Computed values

| compound | space group | case | functional | remark | calculated band gap [eV] | lab value |
|---|---|---|---|---|---|---|
| Y3NiAl3Ge2 | P-62m | (10-10) surface, 17.9 Å film | HSE12s | - | 0.00 | - |
| hexagonal YNb$_2$B$_6$ | P6/mmm | (10$\bar{1}$0) surface plane, 18.8-Å-thick slab | HSE | - | 0.00 | - |
| tetragonal LaRu$_2$SiAs | I4mm | (100) surface plane, 6.3-Å-thick slab | r²SCAN | - | 0.00 | - |
| tetragonal V$_5$Ir$_4$Pt | P4/mmm | (101) surface plane, 10.7-Å-thick slab | r²SCAN | - | 0.00 | - |
| trigonal VMoC | P3m1 | - | LDA | - | 0.00 | VMoC (hexagonal): band gap = 0 eV (a metal, no gap) |
| monoclinic Cs$_2$Tl$_3$Cl$_5$ | C2/m | (100) surface plane, 20.0-Å-thick slab | LDA | - | 2.84 | - |
| rhombohedral InAu$_2$Sb | R$\bar{3}$m | - | HISS | - | 0.00 | - |
| radium tin fluoride (RaSnF6) | R-3, No. 148 | - | TASK | - | 7.73 | - |
| monoclinic BaS$_6$ | C2/c | - | TPSS | - | 1.33 | - |
| orthorhombic RhAgCu$_5$Al | Pmm2 | - | HSE | - | 0.00 | - |
| hexagonal HNiOCl | P6$_3$mc | (11$\bar{2}$0) surface plane, 5.0-Å-thick slab | HSE | - | 3.74 | - |
| VSnS4 | C2/m | sheet, 1 layer | HISS | doubtful: the cells may be in different spin or electronic states, so their differences needn't come from the stated change | 0.60 | - |
| orthorhombic Ba$_3$SnTe$_4$ | Pmm2 | - | HSE | - | 1.50 | - |
| tetragonal ordered AlSb$_{0.5}$P$_{0.5}$ | P$\bar{4}$m2 | - | HSE | - | 1.23 | - |
| rhombohedral Ta$_2$W$_2$Mo | R$\bar{3}$m | - | WC | - | 0.00 | - |
| rhombohedral MgTi$_2$C | R$\bar{3}$m | - | AM05 | - | 0.00 | - |
| hexagonal CaHgO$_2$ | P6$_3$/mmc | (11$\bar{2}$0) surface plane, 3.6-Å-thick slab | HSE | - | 4.51 | - |
| orthorhombic HgGeSe | Pmn2$_1$ | (110) surface plane, 6.6-Å-thick slab | HSE12 | - | 0.91 | - |
| tetragonal ZrTi$_2$Si$_2$ | P4/mbm | - | SG4 | - | 0.00 | - |
| GaBNP | C2/m | sheet, 1 layer | LDA | - | 1.46 | - |
| trigonal Pd$_2$CuIn | P3m1 | (11$\bar{2}$0) surface plane, 7.3-Å-thick slab | HSE | - | 0.00 | - |
| USi2 | I41/amd | - | BEEF-vdW | - | 0.00 | - |
| monoclinic Zr$_2$NiCu | P2$_1$/m | (100) surface plane, 9.9-Å-thick slab | HSE | - | 0.00 | - |
| YHOS | P21/m | (010) surface, 5.8 Å film | HSE | - | 3.64 | - |